First-principles data

We ran r²SCAN on hexagonal cobalt metal [P6_3/mmc, hexagonal] (under a constant hydrostatic tension of 2 GPa, in shear on (0001) along [1-100], other stresses relaxed, stress and strain counted from the hydrostatic state) (remark: not checked against measurements; this functional wrongly puts hcp cobalt above fcc, which may make its peak early) and found that its theoretical shear strength at the first true-stress peak is 3.56 GPa and its engineering shear strain γ_m corresponding to the stress maximum is 8.8 %.